1. Sr$_{2}$WO$_{4}$S (space group P2/c, No. 13): r2SCAN crystallographic density D$_{x}$ 4.86 g/cm³, energy above the lowest-energy combination of other phases 86 meV per atom, crystal binding energy relative to isolated atoms 5.93 eV atom⁻¹